{"formula": "Th(SO4)(TeO3)", "sg": "P21/c", "xc": "HSE06 hybrid DFT", "calculated bandgap in the monolayer limit [eV]": 5.49}